Computed values

| compound | case | method | remark | result |
|---|---|---|---|---|
| gas-phase oxidative addition NbHCp2 + CH3OH → NbH2(CH3O)Cp2 | - | PW6B95-D3(BJ)//ωB97X-D3(BJ) | the same calculation in ωB97M-V missed its lab check on activation energies | ΔH‡(298 K) relative to separated reactants on the singlet surface 12.3 kJ mol⁻¹ |
| Zr(NH2)Cl3 + NH3 → Zr(NH2)2Cl2 + HCl (gas-phase protonolysis) | - | PW6B95-D3(BJ)//ωB97X-D3(BJ) | the same calculation in ωB97M-V missed its lab check on activation energies; the saddle lies below the separated products; a lower saddle may exist | ΔH‡(298 K) relative to separated reactants on the singlet surface 81.2 kJ mol⁻¹ |
| gas-phase reaction RuCl3 + SiH4 → RuHCl2 + SiH3Cl | - | CCSD(T)//PBE0-D3(BJ) | not checked against measurements; the program warned about an electronic state; the reactants first form a complex; oxidative addition wasn't searched | ΔH‡ (298 K), one step, relative to separated reactants -23.3 kJ mol⁻¹ |
| In(CH3)3 + PH3 → In(CH3)2(PH2) + CH4 (gas-phase protonolysis) | - | PW6B95-D3(BJ)//ωB97X-D3(BJ) | the same calculation in ωB97M-V missed its lab check on activation energies | ΔH‡(298 K) relative to separated reactants on the singlet surface 106.7 kJ mol⁻¹ |
| TaI5 + PH3 → Ta(PH2)I4 + HI (gas-phase protonolysis) | - | PW6B95-D3(BJ)//ωB97X-D3(BJ) | the same calculation in ωB97M-V missed its lab check on activation energies; the saddle lies below the separated products | ΔH‡(298 K) relative to separated reactants on the singlet surface 56.7 kJ mol⁻¹ |
| protolysis of V(N(CH3)2)4 by CH3OH in the gas phase, giving V(N(CH3)2)3(CH3O) and HN(CH3)2 | - | PBE0-D3(BJ)//ωB97X-D3(BJ) | the same calculation in ωB97M-V missed its lab check on activation energies | enthalpy of activation at 298 K (doublet pathway, from separated reactants) 11.4 kJ mol⁻¹ |
| Ta(CH3O)3Cl2 + CH3OH → Ta(CH3O)4Cl + HCl (gas-phase protonolysis) | - | PBE0-D3(BJ)//ωB97X-D3(BJ) | the same calculation in ωB97M-V missed its lab check on activation energies; the saddle lies below the separated products | ΔH‡(298 K) relative to separated reactants on the singlet surface -6.0 kJ mol⁻¹ |
| Cu(iPr-amd) + O → Cu(CH3CH(CH2)NC(CH3)NCH(CH3)CH3) + OH in the gas phase | iPr-amd: N,N'-diisopropylacetamidinate | ωB97M-V//ωB97X-D3(BJ) | this method missed its lab check on activation energies; the saddle lies below the separated products | TS enthalpy relative to isolated reactants (triplet surface, T = 298 K) -184.2 kJ mol⁻¹ |
| gas-phase oxidative addition TaHCp2 + NH3 → TaH2(NH2)Cp2 | - | ωB97M-V//ωB97X-D3(BJ) | this method missed its lab check on activation energies; strong spin-orbit coupling is left out | ΔH‡(298 K) relative to separated reactants on the singlet surface 34.0 kJ mol⁻¹ |
| gas-phase ligand-exchange reaction SiH2I2 + SiCl4 → SiHClI2 + SiHCl3 | - | PW6B95-D3(BJ)//ωB97X-D3(BJ) | not checked against measurements | ΔH‡(298 K) relative to separated reactants on the singlet surface 162.3 kJ mol⁻¹ |
| gas-phase abstraction by NH2 from Cu(acetylacetonate)2, giving Cu(CH3C(O)CHC(CH2)O)(acetylacetonate) + NH3 | acac: acetylacetonate | PBE0-D3(BJ)//ωB97X-D3(BJ) | the same calculation in ωB97M-V missed its lab check on activation energies | TS enthalpy relative to isolated reactants (triplet surface, T = 298 K) 10.1 kJ mol⁻¹ |
| protonolysis reaction WBr5 + CH3CH(CH3)OH → W(CH3CH(CH3)O)Br4 + HBr in the gas phase | - | ωB97M-V//ωB97X-D3(BJ) | this method missed its lab check on activation energies; strong spin-orbit coupling is left out | enthalpy of activation at 298 K (doublet pathway, from separated reactants) -18.0 kJ mol⁻¹ |